Simulation summary

ZrSiO4 (space group Cmmm) was studied in GGA-PBEsol, where its min. optical phonon freq. at Γ (imag. as negative) equals 132.8 cm^-1. Within GGA-PBEsol, orthorhombic sodium bismuth oxide Na3BiO4 (space group Cmmm) is found to have a min. optical phonon freq. at Γ (imag. as negative) of 34.23 cm^-1. Within PET-OMAD-S (machine-learned potential), rhombohedral AlTaCSi (space group R3m) is found to have a min. optical phonon freq. at Γ (imag. as negative) of 157.9 cm^-1. cubic perovskite CsCdF3 was studied in PET-MAD-S 1.6 (machine-learned potential), where its min. optical phonon freq. at Γ (imag. as negative) equals 82.14 cm^-1. ZrTiO4 (space group I-4m2) was studied in CHGNet 0.3.0 (machine-learned potential), where its min. optical phonon freq. at Γ (imag. as negative) equals -229.8 cm^-1. A sheet of NbTe2 was studied in GGA-PBE, where its min. optical phonon freq. at Γ (imag. as negative) equals 90.41 cm^-1. Within PET-MAD-S 1.6+D3(BJ) (machine-learned potential), trigonal indium aluminum arsenide In2AlAs3 (space group P3m1) is found to have a min. optical phonon freq. at Γ (imag. as negative) of 41.42 cm^-1. rhombohedral AlB3N2As2 (space group R3m) was studied in PET-OMat-S (machine-learned potential), where its min. optical phonon freq. at Γ (imag. as negative) equals -50.02 cm^-1. Within PET-OMat-S (machine-learned potential), monoclinic Sn2HfGeN4 (space group Cm) is found to have a min. optical phonon freq. at Γ (imag. as negative) of 68.75 cm^-1. Mg4Hf2SnSiN8 (space group P1) was studied in SevenNet-0+D3(BJ) (machine-learned potential), where its min. optical phonon freq. at Γ (imag. as negative) equals 101.8 cm^-1. Within GGA-PBEsol, tetragonal ScH2F (space group P4/mmm) is found to have a min. optical phonon freq. at Γ (imag. as negative) of -351.2 cm^-1. MgZrOs2C4 (space group P4mm) was studied in PET-OMAD-S (machine-learned potential), where its min. optical phonon freq. at Γ (imag. as negative) equals 75.41 cm^-1.